Simulation summary

DFT-r2SCAN gives ScNi5Zn7 (Imm2) a nearest neighbours (Ni–Zn) of 2.41 Å, a nearest neighbours (Ni–Ni) of 2.42 Å and a nearest neighbours (Sc–Zn) of 2.69 Å.
DFT-r2SCAN gives orthorhombic Gd6Ni2Sn (Immm, #71) a nearest neighbours (Ni–Ni) of 2.53 Å, a nearest neighbours (Gd–Ni) of 2.80 Å and a nearest neighbours (Gd–Sn) of 3.11 Å.
r2SCAN+U predicts that triclinic Na3Li3Ti2F12 (P-1, #2) has a nearest neighbours (Li–F) of 1.83 Å, a nearest neighbours (Ti–F) of 1.94 Å and a nearest neighbours (Na–F) of 2.35 Å.
DFT-r2SCAN predicts that hexagonal LaY6Sc2 (P-62m, #189) has a nearest neighbours (Y–Sc) of 3.32 Å, a nearest neighbours (La–La) of 3.53 Å and a nearest neighbours (Y–Y) of 3.53 Å.
DFT-r2SCAN predicts that Fe2Ni (Cmcm) has a nearest neighbours (Fe–Ni) of 2.46 Å and a nearest neighbours (Fe–Fe) of 2.47 Å.
r2SCAN+U+rVV10 predicts that triclinic MnPO3F·2H2O (P-1, #2) has a nearest neighbours (H–O) of 0.97 Å, a nearest neighbours (P–O) of 1.51 Å, a nearest neighbours (P–F) of 1.58 Å and a nearest neighbours (Mn–O) of 2.15 Å.
DFT-r2SCAN predicts that NiMnTe (F-43m) has a nearest neighbours (Ni–Mn) of 2.59 Å and a nearest neighbours (Ni–Te) of 2.59 Å.
DFT-r2SCAN predicts that orthorhombic Cu3As (tricopper arsenide) (Pmmn, #59) has a nearest neighbours (Cu–Cu) of 2.54 Å and a nearest neighbours (Cu–As) of 2.58 Å.
DFT-r2SCAN predicts that hexagonal CeCuAl (P-62m, #189) has a nearest neighbours (Cu–Al) of 2.66 Å and a nearest neighbours (Ce–Cu) of 2.98 Å.
r2SCAN+U predicts that A-site-ordered perovskite GdCu3Mn4O12 has a nearest neighbours (Mn–O) of 1.92 Å, a nearest neighbours (Cu–O) of 1.96 Å and a nearest neighbours (Gd–O) of 2.53 Å.
DFT-r2SCAN gives rhombohedral KPtF6 (potassium hexafluoroplatinate(V)) (R-3, #148) a nearest neighbours (Pt–F) of 1.90 Å and a nearest neighbours (K–F) of 2.83 Å.
DFT-r2SCAN gives Ca3Ga5Al6 (Pmmn) a nearest neighbours (Ga–Al) of 2.53 Å, a nearest neighbours (Al–Al) of 2.66 Å and a nearest neighbours (Ca–Ga) of 3.10 Å.